Mo2SSeTe2, neutral vacant Se site (Va_Se) in a sheet, 36 atoms per supercell | N12-SX (remark: doubtful) | CBM depth below vacuum: 3.93 eV
GaSF, sheet | GGA-PBEsol (remark: doubtful) | CBM depth below vacuum: 3.61 eV